Calculated properties

We ran DFT (PBEsol) on a nanosheet of Ta3Br4Cl4 and found that its mean distance to the nearest neighbour is 2.509 Å, its height between the outermost atoms is 3.624 Å, its lattice constant a is 6.826 Å, its lattice constant b is 6.855 Å, its mean distance from Br to its 2 nearest neighbours is 2.648 Å and its mean distance from Cl to its 2 nearest neighbours is 2.445 Å.

When the (11-20) ordered Mg0.25Cd0.75Se0.5Te0.5 surface [P3m1] (slab thickness = 9.0 Å) is calculated with DFT (PBE), the mean distance to the nearest neighbour is 2.672 Å, the distance between the film's outermost nuclei is 7.594 Å and the shortest distance between two atoms is 2.515 Å.

We ran DFT (PBE) on the (110) surface of B2 HfCo [Pm-3m] (8.9 Å film) and found that its mean distance to the nearest neighbour is 2.594 Å, its distance between the film's outermost nuclei is 6.668 Å and its shortest distance between two atoms is 2.522 Å.

When a (100)-oriented surface of indium gallium antimonide InGa2Sb3 [I-4m2] (slab thickness = 8.8 Å) is calculated with DFT (r2SCAN), the mean distance to the nearest neighbour is 2.684 Å, the distance between the film's outermost nuclei is 7.316 Å and the shortest distance between two atoms is 2.632 Å.

We ran DFT (r2SCAN) on the (110) chalcopyrite cadmium tin diarsenide surface (slab thickness = 6.5 Å) and found that its mean distance to the nearest neighbour is 2.598 Å, its distance between the film's outermost nuclei is 5.051 Å and its shortest distance between two atoms is 2.524 Å.

We ran DFT (PBE) on a (010)-oriented surface of niobium manganese boride NbMnB2 [Amm2] (slab thickness = 9.6 Å) and found that its mean distance to the nearest neighbour is 2.004 Å, its distance between the film's outermost nuclei is 7.866 Å and its shortest distance between two atoms is 1.660 Å.

We ran DFT (PBE) on the (010) surface of TaNbP2 [Cm] (8.4 Å film) and found that its mean distance to the nearest neighbour is 2.473 Å, its distance between the film's outermost nuclei is 6.709 Å and its shortest distance between two atoms is 2.385 Å.

When the (11-20) surface of AgCuAl2 [P-6m2] (7.1 Å film) is calculated with DFT (PBEsol), the mean distance to the nearest neighbour is 2.516 Å, the distance between the film's outermost nuclei is 5.736 Å and the shortest distance between two atoms is 2.385 Å.

When a (11-20)-oriented surface of MnCoPb intermetallic [P6_3/mmc] (slab thickness = 6.7 Å) is calculated with DFT (PBE), the mean distance to the nearest neighbour is 2.635 Å, the distance between the film's outermost nuclei is 5.294 Å and the shortest distance between two atoms is 2.544 Å.

We ran DFT (PBEsol) on the (100) ordered GaP0.5As0.5 surface [P-4m2] (slab thickness = 5.9 Å) and found that its mean distance to the nearest neighbour is 2.380 Å, its distance between the film's outermost nuclei is 4.492 Å and its shortest distance between two atoms is 2.340 Å.

We ran DFT (PBEsol) on a (0001) film of Ga13C2 (about 12 Å thick, with In for the outermost Ga) and found that its mean distance to the nearest neighbour is 2.183 Å, its height between the outermost atoms is 11.18 Å and its distance from a replaced site to the nearest atom of the rest of the film is 2.182 Å.

We ran DFT (PBE) on a (010)-oriented surface of yttrium scandium indium nitride YSc2In2N5 [Imm2] (slab thickness = 9.4 Å) and found that its mean distance to the nearest neighbour is 2.272 Å, its distance between the film's outermost nuclei is 7.183 Å and its shortest distance between two atoms is 2.170 Å.